{"compound": "C4N4O4Ge", "space_group": "P21/c, monoclinic", "method": "r2SCAN+D3(BJ)", "⟨d⟩ from the Ge site to its 4 NNs [angstrom]": 1.793}
{"compound": "germanium ditelluride", "space_group": "P21/c, monoclinic", "method": "r2SCAN+D3(BJ)", "⟨d⟩ from the Ge site to its 4 NNs [angstrom]": 2.606}
{"compound": "GeO2", "space_group": "P21/c", "method": "PBEsol", "⟨d⟩ from the Ge site to its 4 NNs [angstrom]": 1.750}
{"compound": "GeC2O4", "space_group": "C2/c, monoclinic", "method": "r2SCAN+rVV10", "⟨d⟩ from the Ge site to its 4 NNs [angstrom]": 2.115}